Simulation summary

crystal & space group & method & remark & mixing enthalpy with respect to Fm$\bar{3}$m SnTe and Fm$\bar{3}$m PbTe [meV atom⁻¹] \\
\hline
cubic Pb$_{3}$SnTe$_{4}$ & Pm$\bar{3}$m, no. 221 & hybrid DFT (HSE06) & doubtful: it includes the strain energy of another functional's geometry & 5.013 \\